Computed values

rev-vdW-DF2 run on the reaction CH3NCH* → CH3N* + CH* on Al/Ni-terminated NiAl(110) finished: C–N distance in the transition state, breaking bond = 1.88 Å, absolute value of the transition-state imaginary frequency, frozen slab = 455 cm^-1, net QTAIM charge on the adsorbate in the transition state = -1.82 e, zero-point energy correction to the forward activation energy = -0.07 eV
rev-vdW-DF2 run on scission of surface-bound CNH2 into surface-bound NH2 and a carbon adatom on Ni(111) finished: C–N distance in the transition state, breaking bond = 2.18 Å, absolute value of the transition-state imaginary frequency, frozen slab = 264 cm^-1, net QTAIM charge on the adsorbate in the transition state = -0.62 e, zero-point energy correction to the forward activation energy = -0.05 eV
rev-vdW-DF2 run on formation of NH* and adsorbed atomic carbon from CNH* on silicon-terminated PtSi(011) in the b < a < c cell setting (remark: the surface itself rearranges) finished: C–N distance in the transition state, breaking bond = 2.22 Å, absolute value of the transition-state imaginary frequency, frozen slab = 355 cm^-1, net QTAIM charge on the adsorbate in the transition state = -1.85 e, zero-point energy correction to the forward activation energy = -0.02 eV
rev-vdW-DF2 run on the reaction CH3N(CH)CH* → CH3NCH* + CH* on Al/Ir-terminated IrAl(110) finished: C–N distance in the transition state, breaking bond = 1.93 Å, absolute value of the transition-state imaginary frequency, frozen slab = 370 cm^-1, net QTAIM charge on the adsorbate in the transition state = -0.69 e, zero-point energy correction to the forward activation energy = -0.10 eV
rev-vdW-DF2 run on splitting of CH3C(CH2)(CH3)NH2* into co-products CH3C(CH2)CH3* and NH2* on the (111) face of copper finished: C–N distance in the transition state, breaking bond = 2.39 Å, absolute value of the transition-state imaginary frequency, frozen slab = 267 cm^-1, net QTAIM charge on the adsorbate in the transition state = -0.32 e, zero-point energy correction to the forward activation energy = -0.13 eV
rev-vdW-DF2 run on the reaction CH3NC(CH2)NCH3* → CH3NCCH2* + CH3N* on Si-terminated IrSi(011) (axes b < a < c) finished: C–N distance in the transition state, breaking bond = 2.22 Å, absolute value of the transition-state imaginary frequency, frozen slab = 201 cm^-1, net QTAIM charge on the adsorbate in the transition state = -1.62 e, zero-point energy correction to the forward activation energy = -0.10 eV
rev-vdW-DF2 run on CH3NH* → CH3* + NH* on Al-terminated RuAl(100) finished: C–N distance in the transition state, breaking bond = 2.26 Å, absolute value of the transition-state imaginary frequency, frozen slab = 443 cm^-1, net QTAIM charge on the adsorbate in the transition state = -1.42 e, zero-point energy correction to the forward activation energy = -0.18 eV
rev-vdW-DF2 run on CHNH* → CH* + NH* on Si/Ti-terminated Ti5Si3(0001) (remark: the program warned about an electronic state) finished: C–N distance in the transition state, breaking bond = 2.09 Å, absolute value of the transition-state imaginary frequency, frozen slab = 305 cm^-1, net QTAIM charge on the adsorbate in the transition state = -2.01 e, zero-point energy correction to the forward activation energy = -0.11 eV
rev-vdW-DF2 run on CH2N* dissociation into CH2* and N* on the N-terminated ε-TaN(10-11) surface finished: C–N distance in the transition state, breaking bond = 2.22 Å, absolute value of the transition-state imaginary frequency, frozen slab = 318 cm^-1, net QTAIM charge on the adsorbate in the transition state = -1.67 e, zero-point energy correction to the forward activation energy = -0.07 eV
rev-vdW-DF2 run on CH2N* → CH2* + N* on Ru(10-11) finished: C–N distance in the transition state, breaking bond = 2.05 Å, absolute value of the transition-state imaginary frequency, frozen slab = 479 cm^-1, net QTAIM charge on the adsorbate in the transition state = -0.95 e, zero-point energy correction to the forward activation energy = -0.15 eV
rev-vdW-DF2 run on the reaction CH3NCCH2* → CH3N* + CH2C* on Ru/Si-terminated CsCl-type RuSi(110) finished: C–N distance in the transition state, breaking bond = 1.92 Å, absolute value of the transition-state imaginary frequency, frozen slab = 483 cm^-1, net QTAIM charge on the adsorbate in the transition state = -1.81 e, zero-point energy correction to the forward activation energy = -0.08 eV
rev-vdW-DF2 run on fragmentation of adsorbed CH3NH into CH3 and NH adspecies on Si-terminated TiSi2(111), Strukturbericht C54 finished: C–N distance in the transition state, breaking bond = 2.08 Å, absolute value of the transition-state imaginary frequency, frozen slab = 606 cm^-1, net QTAIM charge on the adsorbate in the transition state = -1.05 e, zero-point energy correction to the forward activation energy = -0.14 eV
rev-vdW-DF2 run on CH2NH(ads) → CH2(ads) + NH(ads) on γ-TiAl(110) with Al termination finished: C–N distance in the transition state, breaking bond = 1.86 Å, absolute value of the transition-state imaginary frequency, frozen slab = 605 cm^-1, net QTAIM charge on the adsorbate in the transition state = -2.06 e, zero-point energy correction to the forward activation energy = -0.09 eV
rev-vdW-DF2 run on the reaction CHNH2* → NH2* + CH* on Si-terminated Mo3Si(110) finished: C–N distance in the transition state, breaking bond = 1.93 Å, absolute value of the transition-state imaginary frequency, frozen slab = 403 cm^-1, net QTAIM charge on the adsorbate in the transition state = -1.15 e, zero-point energy correction to the forward activation energy = -0.10 eV
rev-vdW-DF2 run on dissociation of adsorbed CHNH2 to adsorbed NH2 and CH on Si-terminated TiSi(210) (lattice constants b < c < a) finished: C–N distance in the transition state, breaking bond = 2.16 Å, absolute value of the transition-state imaginary frequency, frozen slab = 329 cm^-1, net QTAIM charge on the adsorbate in the transition state = -1.41 e, zero-point energy correction to the forward activation energy = -0.11 eV
rev-vdW-DF2 run on CNH_ads → NH_ads + C_ads on Ni2Si(100) (δ phase, Ni surface termination, Miller indices for b < a < c) finished: C–N distance in the transition state, breaking bond = 2.12 Å, absolute value of the transition-state imaginary frequency, frozen slab = 282 cm^-1, net QTAIM charge on the adsorbate in the transition state = -1.81 e, zero-point energy correction to the forward activation energy = -0.07 eV
rev-vdW-DF2 run on CH3NH2* → CH3* + NH2* on Si-terminated CoSi2(111) finished: C–N distance in the transition state, breaking bond = 2.37 Å, absolute value of the transition-state imaginary frequency, frozen slab = 493 cm^-1, net QTAIM charge on the adsorbate in the transition state = -0.46 e, zero-point energy correction to the forward activation energy = -0.22 eV
rev-vdW-DF2 run on reaction CNH2* → NH2* + C* on Si-terminated HfSi(210) (axes b < c < a) finished: C–N distance in the transition state, breaking bond = 2.30 Å, absolute value of the transition-state imaginary frequency, frozen slab = 234 cm^-1, net QTAIM charge on the adsorbate in the transition state = -2.02 e, zero-point energy correction to the forward activation energy = -0.14 eV
rev-vdW-DF2 run on CH3NCH_ad → CH3N_ad + CH_ad on ZrSi2(021) (Si-term., c < a < b) finished: C–N distance in the transition state, breaking bond = 1.95 Å, absolute value of the transition-state imaginary frequency, frozen slab = 412 cm^-1, net QTAIM charge on the adsorbate in the transition state = -1.99 e, zero-point energy correction to the forward activation energy = -0.09 eV
rev-vdW-DF2 run on CH2NH* → CH2* + NH* on Ni/Si-terminated NiSi(111) finished: C–N distance in the transition state, breaking bond = 2.40 Å, absolute value of the transition-state imaginary frequency, frozen slab = 270 cm^-1, net QTAIM charge on the adsorbate in the transition state = -1.97 e, zero-point energy correction to the forward activation energy = -0.14 eV
rev-vdW-DF2 run on CH3NH2(a) → CH3(a) + NH2(a) at the Si-terminated WSi2(112) surface, tetragonal polymorph finished: C–N distance in the transition state, breaking bond = 2.18 Å, absolute value of the transition-state imaginary frequency, frozen slab = 487 cm^-1, net QTAIM charge on the adsorbate in the transition state = -0.42 e, zero-point energy correction to the forward activation energy = -0.15 eV
rev-vdW-DF2 run on CCN* dissociation to C2* + N* on Si-terminated RhSi(011), a MnP-type structure indexed with b < a < c finished: C–N distance in the transition state, breaking bond = 2.05 Å, absolute value of the transition-state imaginary frequency, frozen slab = 327 cm^-1, net QTAIM charge on the adsorbate in the transition state = -2.18 e, zero-point energy correction to the forward activation energy = -0.06 eV
rev-vdW-DF2 run on reaction CNH* → NH* + C* on Si-terminated hexagonal MoSi2(10-11) finished: C–N distance in the transition state, breaking bond = 2.16 Å, absolute value of the transition-state imaginary frequency, frozen slab = 359 cm^-1, net QTAIM charge on the adsorbate in the transition state = -3.04 e, zero-point energy correction to the forward activation energy = -0.09 eV
rev-vdW-DF2 run on CH3NH* → CH3* + NH* on Al/Co-terminated CoAl(110) finished: C–N distance in the transition state, breaking bond = 1.89 Å, absolute value of the transition-state imaginary frequency, frozen slab = 617 cm^-1, net QTAIM charge on the adsorbate in the transition state = -0.86 e, zero-point energy correction to the forward activation energy = -0.10 eV